First-principles data

Q: What does PET-OMAD-S (machine-learned potential) give for the (100) surface of WGeSi (C2/m) (8.3 Å film)?
A: The surface energy is 2.12 J/m2.

Task: estimate the PBEsol+D3(BJ) result for the (010) surface plane of Sb$_{4}$Se$_{3}$Te$_{3}$ (C2/m) (4.1 Å thick layer) (remark: doubtful: it includes the strain energy of another functional's geometry).
Answer: surface energy 0.51 J/m2

Q: What does PBE+U give for the (11-20) surface plane of CoPtO$_{2}$ delafossite (7.0 Å thick layer) (remark: doubtful: it includes the strain energy of another functional's geometry)?
A: The surface energy is 1.65 J/m2.

Task: estimate the DFT-PBEsol result for the (110) surface plane of zincblende ZnSe (F-43m) (10.0 Å thick layer).
Answer: surface energy 0.42 J/m2
As measured, it has a surface energy of 0.6 J/m² ((110) face, fracture energy, fracture experiments).